## melt-quenched amorphous InGaZnO4 (quench rate 3 K/ps), Ga atom (neighbours O at 1.85, 1.88 and 1.92 Å; H at 1.93 Å; nearest metal Ga at 2.59 Å; 1.86 Å from the defect) with the most spin in its sphere at an O vacancy holding one H (charge 0; as H on metal; the missing O was bonded to 3 Ga; nearest metals Ga at 1.7 Å, Ga at 1.9 Å, Ga at 2.2 Å, Ga at 3.0 Å and Zn at 3.4 Å)
HSE06 on r²SCAN geometries results
remark: a learned potential made the glass; this form is never the stable one in HSE06
net s spin on the atom (in its PAW sphere): 0.076 electrons
net p spin on the atom (in its PAW sphere): 0.075 electrons
net d spin on the atom (in its PAW sphere): 0.014 electrons